With HSE, we obtain for the (10-11) surface of Sr4HfO6 (R-3c) (ending in Sr over O, from the bulk band edges) a valence band maximum below the vacuum level of 5.07 eV.